## gaseous PtOCl⁻, triplet, anion of: chlorooxoplatinum
B2GP-PLYP-D3(BJ)//ωB97X-D3(BJ) results
remark: the singlet is spin-contaminated, so the true gap is probably about twice this
S–T gap E_singlet − E_triplet (without ZPVE): 0.29 eV

## gaseous PdS, name: palladium monosulfide
PBE0-D3(BJ)//ωB97X-D3(BJ) results
remark: the singlet is spin-contaminated, so the true gap is probably about twice this
S–T gap E_singlet − E_triplet (without ZPVE): 0.39 eV

## gaseous Ti(C5Me5)⁻, triplet, anion of: (pentamethylcyclopentadienyl)titanium
r²SCAN-D4//ωB97X-D3(BJ) results
remark: the singlet is spin-contaminated, so the true gap is probably about twice this; a ground state's spin is unsure
S–T gap E_singlet − E_triplet (without ZPVE): 0.23 eV

## gaseous WCl5(NCMe)⁻, triplet, anion of: (acetonitrile)pentachlorotungsten
PBE0-D3(BJ)//ωB97X-D3(BJ) results
remark: the singlet is spin-contaminated, so the true gap is probably about twice this
S–T gap E_singlet − E_triplet (without ZPVE): 0.29 eV